Computed values

ScAlO3 (I4/mcm) by DFT (LDA) -> average electron effective mass 1.14 mₑ
HfO9Sr3Ti2 (#123), at 7.5 GPa by DFT (PBEsol) -> average electron effective mass 0.58 mₑ
HfO4Sn (#115), at 3 GPa by DFT (PBE) -> average electron effective mass 0.29 mₑ
BaO3Zr (#87) by LDA+U -> average electron effective mass 2.60 mₑ
O4ScTa (#65) by DFT (PBEsol) (remark: doubtful) -> average electron effective mass 0.86 mₑ
GeS2Sc2Te2 (#160) by vdW-DF-cx -> average electron effective mass 0.51 mₑ
Br3Cs3H3Lu (#160), at 1 GPa by DFT (PBE) -> average electron effective mass 1.73 mₑ
pyrite-type AlHO2, +1.6% uniaxial strain along [001] by DFT (LDA) -> average electron effective mass 0.38 mₑ
ordered Zr0.25Ti0.75O2 (#21), -2.4% biaxial strain in the (100) plane by GFN1-xTB (tight binding) (remark: doubtful) -> average electron effective mass 1.19 mₑ
CdNa2O6Se2 (#166) by DFT (PBEsol) -> average electron effective mass 0.66 mₑ
AgAlCl6K2 (#225) by GLLB-SC -> average electron effective mass 0.35 mₑ
LaYO3 (P-3m1), +3% biaxial strain in the (0001) plane, other dimensions held by DFT (PBEsol) -> average electron effective mass 1.02 mₑ
GeHfO8Si2 (#44), at 20 GPa by AM05 -> average electron effective mass 0.46 mₑ
Janus SnSSe (P3m1), +2.4% uniaxial strain along [11-20] by PBE+D3 -> average electron effective mass 0.36 mₑ
Al2As4BGa (#111), -1.2% biaxial strain in the (001) plane by DFT (PBEsol) -> average electron effective mass 0.23 mₑ
CdMgO6Zn4 (#8), -1.6% uniaxial strain along [010] by DFT (PBE) -> average electron effective mass 0.16 mₑ